| Formula | Space group | Method | Formation energy [eV/atom] |
|---|---|---|---|
| MgHf2C | R-3m, No. 166 | PBEsol | -0.53 |
| AgBS2 | I-42d, No. 122 | r2SCAN | -0.35 |